DFT results

Compound	Space group	Case	Theory	Remark	Result	lab value
TlGaSeTe	No. 160	2D sheet, 1 monolayer	PET-MAD-S 1.6 (machine-learned potential)	doubtful: it includes the strain energy of another functional's geometry	energy of formation -0.3 eV/atom	-
In3P2As(11-20) surface	No. 156	8.5 Å thick layer	HSE06@PBE	-	ionization energy 5.5 eV	-
Ge3Si(11-20) surface	No. 156	4.0 Å slab, dangling bonds saturated with H	MACE-MPA-0 (machine-learned potential)	-	surface energy relative to the bulk and H2 molecules 0.197 J/m²	-
chalcopyrite AgGaS2	-	-	DFT-PBEsol	-	lattice constant a 5.650 Å; lattice constant c 10.49 Å; density 4.796 g/cm³; mean distance to the nearest neighbour 2.340 Å; shortest distance between two atoms 2.287 Å	a = 5.755, c = 10.28 Å (chalcopyrite, 298 K), density 4.72 g/cm³ (chalcopyrite, X-ray)